With DFT-r2SCAN, we obtain for TiSnO3 (Amm2) a formation energy of -2.5 eV per atom.